According to vdW-DF2, HNEt2 adsorbed on bare Ir(111) (molecularly adsorbed at 0.98 per nm²) has a shortest bond from adsorbate N to surface Ir of 2.33 Å.